First-principles data

Compound; Space group; System; Functional; Remark; Surface energy [J/m2]; experiment
orthorhombic Sr3AsBi; Pmmn, orthorhombic; (100) surface plane, d_slab = 7.2 Å; PET-MAD-S 1.6 (machine-learned potential); -; 0.74; -
tetragonal CaCo4As2; P42/mnm, tetragonal; (100) surface plane, d_slab = 14.4 Å; MACE-MPA-0 (machine-learned potential); -; 1.29; -
L21 NdCu2In; -; (110) surface plane, d_slab = 4.7 Å; LDA+U; doubtful: it includes the strain energy of another functional's geometry; 0.74; -
orthorhombic Sc3CuO; Cmcm, orthorhombic; (110) surface plane, d_slab = 9.4 Å; r2SCAN; -; 1.48; -
monoclinic SrAu3Si2; C2/m, monoclinic; (100) surface plane, d_slab = 14.6 Å; HSE06; doubtful: it includes the strain energy of another functional's geometry; 0.83; -
tetragonal Si2C (disilicon carbide); I-4m2, tetragonal; (100) surface plane, d_slab = 6.5 Å; r2SCAN; -; 1.63; -
hexagonal Au2Cu3In; P-62m, hexagonal; (10-10) surface plane, d_slab = 17.0 Å; HSE06; doubtful: it includes the strain energy of another functional's geometry; 1.01; -
hexagonal IrB (iridium monoboride); P-6m2, hexagonal; (11-20) surface plane, d_slab = 7.5 Å; PBEsol; -; 2.56; -
rhombohedral Na2ZrTeO6; R-3, rhombohedral; (11-20) surface plane, d_slab = 11.1 Å; PBEsol; -; 1.30; -
monoclinic NbIr; P21/m, monoclinic; (001) surface plane, d_slab = 14.6 Å; HSE06; doubtful: it includes the strain energy of another functional's geometry; 2.40; -
La2Ag2O5; C2/m; (100) surface, 6.1 Å film; r2SCAN; -; 0.69; -
tetragonal ScHfSn; P4/nmm, tetragonal; (100) surface plane, d_slab = 6.3 Å; HSE06; doubtful: it includes the strain energy of another functional's geometry; 1.68; -
Cu; R-3m; (0001) surface, 12.4 Å film; HSE06; doubtful: it includes the strain energy of another functional's geometry; 1.31; Cu (Fm-3m): mean surface energy = 1.725 J/m²
TiMnSb; P4/nmm; (100) surface, 4.1 Å film; PBEsol; -; 1.66; -
cubic ZrNiCuAl; F-43m, cubic; (110) surface plane, d_slab = 4.3 Å; EAM (force field); -; 1.66; -
orthorhombic Cu2BSe3; Cmc21, orthorhombic; (100) surface plane, d_slab = 5.5 Å; BEEF-vdW; doubtful: it includes the strain energy of another functional's geometry; 0.33; -